Computed values

compound, space group, case, method, remark, result
Co1 Hf1 Mn1 Rh1, #216, -, r2SCAN meta-GGA, -, N(E) within ~0.2 eV of EF 0.316 states/eV per atom; mean Fermi speed 4.745 10⁵ m/s; spin polarization around the Fermi energy 67.51 %; Voigt–Reuss–Hill shear modulus 68.90 GPa; VRH Young's modulus 182.4 GPa; elastic stiffness coefficient c11 229.1 GPa
Co2 Ga1 U2, #127, -, PET-OMat-S (machine-learned potential), -, ΔEf -0.27 eV/atom
CrPt2Ag, P4/mmm, -, BEEF-vdW, -, net magnetization 0.00 μB per atom
Al2 Fe2 Y1, #139, FM, HSE06 hybrid DFT, doubtful: the cell isn't fully relaxed, calculated E_gap 0.00 eV
TaMo4S6Se4, P3m1, -, HSE06 hybrid DFT, -, N(E) within ~0.4 eV of EF 0.333 states/eV per atom
Ag3 Ba2 Ni1 Si2, #156, cell parameters taken from Ba2NiCu3Si2, MACE-MPA-0 (machine-learned potential), -, Voigt–Reuss–Hill shear modulus 25.41 GPa; VRH Young's modulus 69.33 GPa; elastic stiffness coefficient c11 142.8 GPa; elastic stiffness coefficient c12 74.31 GPa; elastic stiffness coefficient c13 66.72 GPa; elastic stiffness coefficient c33 91.41 GPa
Co1 Fe1 Ga1 V1, #216, -, r2SCAN meta-GGA, doubtful, net magnetization 0.26 μB per atom
YVO4, I41/amd, -, SCAN, -, hole effective mass (harmonic mean over directions) 4.272 m_0
Zr2BN, Cmcm, -, HSE06 hybrid DFT, -, Debye temperature from elastic wave velocities 630.5 K
Al3 Mn4 Ta1, #123, -, PET-OMat-S (machine-learned potential), doubtful: the cell is unstable against strain in DFT, Voigt–Reuss–Hill shear modulus 71.62 GPa; VRH Young's modulus 185.7 GPa; elastic stiffness coefficient c11 196.1 GPa; elastic stiffness coefficient c12 139.2 GPa; elastic stiffness coefficient c13 112.8 GPa; elastic stiffness coefficient c33 248.4 GPa
Mo2InGaO8, Imm2, at 2.5 GPa, MN15-L, -, net magnetization 0.17 μB per atom
Ir7 La3 Pd2, #166, -, DFT (PBEsol), -, volume 18.1 Å³ per atom
Pd1 Pt1 Si2, #99, uniaxially strained by -0.5% along [100], DFT (PBEsol), -, "N(E) within ~0.2 eV of EF 0.188 states/eV per atom; mean Fermi speed 7.376 10⁵ m/s; strain energy Es 0.119 meV atom⁻¹; σ (uniaxial, tension positive) -0.518 GPa"
ordered InGaS2.5Se0.5, #5, -, B1WC, -, calculated smallest valence-to-conduction band gap at the same k-point 0.944 eV
ordered Hg0.4Cd0.6Se0.8Te0.2, #44, ε_biax = +2% in the (100) plane, Stillinger-Weber (force field), -, volume 29.7 Å³ per atom
ordered CaSrSi0.5Ge0.5, #115, -, DFT (PBEsol), -, bulk modulus B0 34 GPa
ordered CoNiGe0.5Si0.5, #99, -, TM, -, N(E) within ~0.2 eV of EF 0.868 states/eV per atom; spin polarization around the Fermi energy -66.49 %; largest atomic spin magnetic moment 0.791 μ_B
Co2 Fe3 Ni7, #5, ε_biax = -2% in the (001) plane, DFT-LDA, -, N(E) within ~0.4 eV of EF 0.802 states/eV per atom; spin polarization around the Fermi energy -52.83 %; largest atomic spin magnetic moment 2.844 μ_B
In1 Sn1, #187, -, DFT-LDA, -, ΔEf 0.02 eV/atom
P1 Pt1 Ru1, #216, ε_biax = -1% in the (110) plane, PBEsol+DMFT, -, max. long-lived d moment (PM state) 0.058 μ_B; largest instantaneous d-shell magnetic moment 1.454 μ_B; mass enhancement m*/m 1.106
ordered Hf0.5Zr0.5Ta0.5Nb0.5Sn, #39, -, BLYP, doubtful: it includes the strain energy of another functional's geometry, ΔEf -0.13 eV/atom
C4 Hf1 Zr4, #87, -, HISS+SOC, -, calculated E_gap 0.00 eV
Ag1 Cd2 Mg4 Rh1, #166, -, r2SCAN meta-GGA, -, N(E) within ~0.2 eV of EF 0.325 states/eV per atom
In2STe2, Imm2, -, r2SCAN meta-GGA, -, bulk modulus B0 20 GPa
ordered TaZrS3Te0.5Se0.5, #8, cell parameters taken from Ta2Pt2S6TeSe, HSE06 hybrid DFT, -, N(E) within ~0.4 eV of EF 0.304 states/eV per atom
Bi1 Cu3, #139, cell parameters taken from Ni3Bi, r2SCAN meta-GGA, -, bulk modulus B0 202 GPa
Al1 Cu1 Ir1 Zr1, #129, -, WC, -, calculated E_gap 0.00 eV
AsS3F, Pc, -, SOGGA11, -, hole effective mass (harmonic mean over directions) 0.982 m_0
ordered K0.5Na0.5AlGe, #99, under an applied pressure of 6 GPa, DFT (PBEsol), without LO-TO splitting, ω_max(Γ) 355 cm^-1
In2 S2 Se1, #166, cell parameters taken from Sb2S2Se, HSE06+D3, -, bulk modulus B0 15 GPa
C4GeSi7, P3m1, -, DFT (PBEsol), -, N(E) within ~0.4 eV of EF 0.264 states/eV per atom
Mo2 Ru1 Si2, #12, -, r2SCAN meta-GGA, -, D_calc 8.176 g/cm3; average nearest-neighbour interatomic distance 2.418 Å; unit cell dimension a 9.422 Å; b 3.943 Å; unit-cell edge length c 8.628 Å; conventional unit cell angle β 117.8 °